First-principles data

Task: estimate the ωB97M-V/C-PCM//B3LYP-D4 result for the aqueous cleavage of the Si-O bond of Si(OH)3-OAl(OH)3⁻ (a cluster model of a silicate of Al) by F⁻ (3 further explicit waters, etchant at 1 mol/L, associative path) (remark: this method missed its lab check; continuum solvation is poor at so high a charge; includes the metal's uptake of water; the metal may hold too few waters; forms with a further bridge, which can be much lower, were left out).
Answer: Gibbs free energy of the reactant complex relative to the separated reactants at 25 °C 11.5 kJ mol⁻¹, Gibbs free energy of the first transition state (Si-F bond formation) relative to the separated reactants at 25 °C 57.6 kJ mol⁻¹, G(adduct intermediate) − G(separated reactants) at 25 °C 55.9 kJ mol⁻¹, G(TS2) − ΣG(isolated reactants) for Si–O bond breaking with 2 H transfers at 25 °C 90.3 kJ mol⁻¹ and G_rel of the product complex (25 °C, reference: infinitely separated reactants) 51.4 kJ mol⁻¹

Q: What does rev-vdW-DF2 give for an ordered monolayer of the alkyne C14H26 (R-C≡CH → RCC* + ½ H2, R = dodecyl) on adsorbate-free Cu(111) surface (molecules packed at 5.21 per nm², 2 to a cell) (remark: not checked against measurements)?
A: The grafting energy per molecule from the vapour onto the ungrafted surface (favourable when negative) is -1.60 eV, the reaction energy per unit area relative to the uncoated surface and gas-phase molecules (negative = favorable) is -8.3 eV/nm² and the work function Φ of the uncoated substrate is 5.07 eV.

Task: estimate the DFT (r2SCAN) result for the Σ17 (223)[1-10] symmetric tilt grain boundary in fcc Au (remark: not checked against measurements; the work of separation may be too high).
Answer: W_sep 1.62 J m⁻²

Task: estimate the DFT (r2SCAN) result for Mn migration by the vacancy mechanism in WC (P-6m2) (on C's site, paired with a vacancy of C).
Answer: QB(Mn, TS) from Bader charge analysis -0.39 e, magnetic moment of Mn at the transition state 0.09 Bohr magnetons, saddle-point relaxation volume 10.2 Å^3, d_min(Mn-C) at the TS 2.09 angstrom and d_min(Mn-W) at the TS 2.23 angstrom